| formula | space group | method | result | measured |
|---|---|---|---|---|
| BaZn₂O₃ | Cmc2₁ | HSEsol | theoretical min. direct gap 3.55 eV; theoretical energy gap including spin-orbit interaction 3.55 eV; D_calc 6.02 g cm⁻³; energy relative to the most stable decomposition products 9 meV/atom | - |
| ScInS₃ | Cmc2₁ | HSE06+D3 | theoretical min. direct gap 2.56 eV; D_calc 3.97 g cm⁻³; energy relative to the most stable decomposition products 78 meV/atom | - |
| Pb₃(BO₃)₂ | C2/m | HSE06 hybrid DFT | theoretical min. direct gap 4.15 eV; theoretical energy gap including spin-orbit interaction 3.83 eV; D_calc 6.95 g cm⁻³; energy relative to the most stable decomposition products 19 meV/atom | - |
| Ge₂Sb₂Se₅ | P3̄m1 | HSE06 hybrid DFT | theoretical min. direct gap 0.46 eV | - |
| calcium cyanamide (CaCN₂) | R3̄m | r²SCANh | theoretical min. direct gap 5.50 eV; D_calc 2.30 g cm⁻³; energy relative to the most stable decomposition products -460 meV/atom | density = 2.29 g/cm³ (trigonal, 293 K) |
| SrGe₄O₉ | P321 | r2SCAN meta-GGA | theoretical min. direct gap 4.05 eV | - |
| Na₃CuO₂ | P4₂/mnm | HSE06 hybrid DFT | theoretical min. direct gap 3.00 eV | - |
| Ba₂HfO₄ | I4/mmm | r²SCANh | theoretical min. direct gap 4.82 eV; D_calc 7.37 g cm⁻³; energy relative to the most stable decomposition products -10 meV/atom | - |
| CsBaBr3 | R3c | HSE06 hybrid DFT | theoretical min. direct gap 5.64 eV; theoretical energy gap including spin-orbit interaction 5.49 eV | - |
| LaSc3Te6 | C2 | HSE06 hybrid DFT | theoretical min. direct gap 1.54 eV; theoretical energy gap including spin-orbit interaction 0.71 eV; D_calc 5.18 g cm⁻³; energy relative to the most stable decomposition products 85 meV/atom | - |
| tetragonal LaOF | P4/nmm | HSE06 hybrid DFT | theoretical min. direct gap 6.45 eV; theoretical energy gap including spin-orbit interaction 6.36 eV | - |
| BiRuO₅ | P1 | HSE06 hybrid DFT | theoretical min. direct gap 1.28 eV | - |